First-principles data

At the r2SCAN meta-GGA level, tetragonal U2PN2 (I4/mmm) shows a net magnetic moment μ of 0.60 μB/atom. At the HSE06 hybrid DFT level, tetragonal Sc3RhAu2 (110) (P4/mmm) (t_film = 9.3 Å) (remark: doubtful: it includes the strain energy of another functional's geometry) shows a surface energy γ of 1.29 J/m². At the r²SCAN+D3(BJ)-ATM level, a Ge-on-Si substitution (8-fold site) in trigonal Sr3Si5 (P31m) (1 out of 15) shows a density of states within about 0.4 eV of the Fermi energy of 0.290 states/eV per atom. According to r2SCAN meta-GGA, trigonal Ta5MoMn2Ga4C4 (P3m1) (middle dopant–dopant configuration) (remark: doubtful: the reference from which the result counts may be unsound) has a pair interaction energy E_int (negative values indicate attraction) of 0.019 eV.